{"compound": "Ge3Ga3Sb3Se2S", "space_group": "P31m", "method": "SevenNet-0+D3(BJ) (machine-learned potential)", "shear modulus (VRH average) [GPa]": 15.11, "Young's modulus (Voigt–Reuss–Hill average) [GPa]": 40.94, "max. Γ phonon freq. (computed cell) [cm⁻¹]": 275.3, "alloy formation enthalpy from the P3m1 parent compounds GeGaSbSe and GeGaSbS [meV atom⁻¹]": -0.556, "Poisson's ratio from the Hill-averaged bulk and shear moduli": 0.355}